Crystal, Space group, System, Method, Ionization potential [eV]
orthorhombic CrThS₃(010), "Pnma, orthorhombic", "terminated by a half-occupied layer of Cr over S, from the bulk band edges", r²SCAN, 5.26
smithsonite (zinc carbonate), "R3̄c, rhombohedral", "(101̄7) slab, terminated by a half-occupied layer of ZnO₂ over CO and ZnO₂, from the bulk band edges", r²SCAN, 7.30